DFT results

Task: estimate the LAK ΔSCF on r²SCAN geometries result for an O atom (neighbours Ga at 1.82 Å (which has 4 O), Zn at 1.89 Å (4 O), Zn at 1.90 Å (5 O)) in low-density a-InGaZnO₄ (ρ = 5.53 g/cm³) (non-defective cell, melt-quench realization 6) (remark: not checked against measurements; a learned potential made the glass).
Answer: core-level O 1s binding-energy shift (relative to its element's mean in the defect-free film) -0.31 eV

Q: What does r²SCAN ΔSCF give for a complex of an interstitial H atom and a C-for-Si substitution in α-quartz SiO₂ (P3₂21) (charge -1, atom: O with 1 C at 1.41 Å and 1 Si at 1.63 Å, 1.4 Å from the defect) (remark: such values missed their lab check)?
A: The core-level O 1s binding-energy shift (relative to the perfect crystal) is -0.80 eV, the initial-state part of the O 1s shift (relative to the perfect crystal) is -0.55 eV and the final-state (screening) part of the O 1s shift (relative to the perfect crystal) is -0.25 eV.